Compound & Space group & Method & Remark & Result \\
\hline
SrCu2SiS4 & P3121 & r²SCAN & - & volume 19.9 Å3/atom \\
amorphous Al2Mg2O5/GaN & - & r²SCAN & a learned potential made the glass & insulator density 2.83 g/cm3; optical permittivity of the dielectric 2.68 \\
YPa2C3 & I4/mmm & r²SCAN & - & film strain on (001) diamond for the best lattice match with symmetry preserved 1.7 %; minimum matching area A_min on diamond(001) for a misfit tolerance of 2% 13 Å²; epitaxial strain on diamond (001) (best simple symmetry-preserving lattice match) 1.7 %; in-plane strain ε at the optimal simple epitaxial match with diamond(001) 1.7 % \\
P-3m1 Ta2C(0001) on P63mc AlN(0001)A, fit 2 & - & r²SCAN+rVV10 & - & minimum atom–atom distance between film and substrate 2.07 Å; interfacial dipole shift 0.102 eV \\
MoSi2/InAs(110) interface & - & r²SCAN with HSE06 band edges & this method failed a lab check: a barrier's change between two contacts on one III–V crystal; this method failed a lab check: a barrier's change between two nitrides or other such compounds on Si or Ge & electron barrier height -0.574 eV; hole barrier height 0.823 eV \\
PbGe7O16 & Cmmm & r²SCAN & - & crystal density 6.82 g/cm3; formation energy with respect to competing phases 50 meV atom⁻¹; crystal binding energy relative to isolated atoms 4.81 eV atom⁻¹ \\
Ba/CdS(000-1) interface & - & r²SCAN with HSE06 band edges & this method failed a lab check: a barrier's change between two contacts on one III–V crystal; this method failed a lab check: a barrier's change between two nitrides or other such compounds on Si or Ge & electron barrier height -0.244 eV; hole barrier height 2.41 eV \\
Fm-3m CeO2(111) on P63/mmc InSe(0001) & - & r²SCAN+rVV10 & - & work of separation 0.441 J/m2; minimum atom–atom distance between film and substrate 3.30 Å; interfacial dipole shift 0.306 eV \\
InAs0.25P0.75/In0.3125Al0.6875As0.5P0.5 on InP(001) & - & HSE06 + SOC & - & ΔEc (In0.3125Al0.6875As0.5P0.5 relative to InAs0.25P0.75) 0.479 eV; ΔEv (InAs0.25P0.75 relative to In0.3125Al0.6875As0.5P0.5) 0.101 eV; computed energy gap of InAs0.25P0.75 1.09 eV; computed energy gap of In0.3125Al0.6875As0.5P0.5 1.67 eV \\
cubic LiBr(100)/trigonal SrMg2As2(0001) heterojunction & - & r²SCAN+rVV10 with HSE06 band edges & - & ΔEv (LiBr relative to SrMg2As2) -3.18 eV; ΔEc (LiBr relative to SrMg2As2) 1.09 eV \\
rhombohedral NaInS2(10-14)/hexagonal WS2(0001) heterojunction & - & r²SCAN+rVV10 with HSE06 band edges & - & ΔEv (NaInS2 relative to WS2) -0.524 eV; ΔEc (NaInS2 relative to WS2) 0.777 eV \\
Ta8CoSi3 & P422 & PBEsol & - & crystal density 14.04 g/cm3; formation energy with respect to competing phases -11 meV atom⁻¹; density of states at the Fermi level 0.87 per eV per atom \\
hexagonal Cd(0001) on top of cubic BAs(111)A, coincidence cell 3 & - & r²SCAN+rVV10 & - & minimum atom–atom distance between film and substrate 2.30 Å; interfacial dipole shift -1.24 eV \\
orthorhombic Cu3Sn(100) on top of cubic Be2C(111) & - & r²SCAN+rVV10 & this method failed a lab check: work of separation & work of separation 0.875 J/m2 \\
cubic LaSn3(100) on top of cubic MgO(100) & - & r²SCAN+rVV10 & this method failed a lab check: work of separation & work of separation 0.594 J/m2 \\
cubic Pt(100) on top of tetragonal AgAuF4(100) & - & r²SCAN+rVV10 & this method failed a lab check: work of separation & work of separation 0.945 J/m2 \\
rhombohedral Ni3Se2(10-11) on top of hexagonal InN(11-20) & - & r²SCAN+rVV10 & this method failed a lab check: work of separation & work of separation 1.63 J/m2 \\
Ti10Sn2N5 & I4/mmm & r²SCAN & - & crystal density 5.83 g/cm3; formation energy with respect to competing phases 50 meV atom⁻¹; crystal binding energy relative to isolated atoms 5.86 eV atom⁻¹; density of states at the Fermi level 0.62 per eV per atom \\
cubic BaF2(111) on top of cubic SrCl2(111) & - & r²SCAN+rVV10 & - & work of separation 0.385 J/m2; minimum atom–atom distance between film and substrate 2.35 Å; interfacial dipole shift -0.912 eV \\
cubic LiI(100) on top of hexagonal BaAgSb(10-10) & - & r²SCAN+rVV10 & - & work of separation 0.323 J/m2; minimum atom–atom distance between film and substrate 2.83 Å; interfacial dipole shift -0.300 eV \\
cubic AgCl(100) on top of orthorhombic BaNb2O6(001), coincidence cell 2 & - & r²SCAN+rVV10 & - & work of separation 0.759 J/m2; minimum atom–atom distance between film and substrate 2.21 Å; interfacial dipole shift 1.18 eV \\
Fm-3m NaBr(100) on I4/mmm Rb2HgO2(001) & - & r²SCAN+rVV10 & - & work of separation 0.245 J/m2; minimum atom–atom distance between film and substrate 3.41 Å; interfacial dipole shift 1.19 eV \\
CsSc4Zr8N15 & C2/m & r²SCAN & - & computed energy gap 1.75 eV \\
GaAs0.5625Sb0.4375/Al0.6875Ga0.3125As on GaAs(001) & - & HSE06 + SOC & - & ΔEc (Al0.6875Ga0.3125As relative to GaAs0.5625Sb0.4375) 0.0913 eV; ΔEv (GaAs0.5625Sb0.4375 relative to Al0.6875Ga0.3125As) 0.997 eV; computed energy gap of GaAs0.5625Sb0.4375 0.866 eV; computed energy gap of Al0.6875Ga0.3125As 1.95 eV \\